At the DFT (r2SCAN) level, B2 Fe3 Sc1 (space group P6/mmm, no. 191) (remark: doubtful) shows a volume of 10.7 Å³ per atom.